Computed values

H-terminated Si(111) (one H per surface Si atom), gain peak (mostly the rock of CH3 bonded to N; the higher in wavenumber of 2 such) in the infrared difference spectrum (after less before, reacting groups only, field normal to the surface, 20 cm-1 line width) of the step Si-H* + Hf(NEtMe)4 → Si-Hf(NEtMe)3* + HNEtMe, slab model with a cell area of 1.2 nm² / r2SCAN+rVV10 (remark: not checked against measurements; this method's intensities are noisy on Si and Ge, and weak ones by twofold or more; the product may have lower forms) / IR band strength gained per cell, quoted for a single line with the same peak height 12 km/mol